compound & space group & theory & relative energy vs. the P63mc polymorph [meV atom⁻¹] \\
\hline
hexagonal carborundum & #194 & non-SCC DFTB (tight binding) & 1115 \\